Simulation summary

crystal & space group & method & energy of mixing from BaCu2Al and SrCu2Al in the R-3m structure [meV/atom] \\
\hline
Ba$_{2}$SrCu$_{6}$Al$_{3}$ & C2/m, No. 12 & r²SCAN+D3(BJ)-ATM & 3.843 \\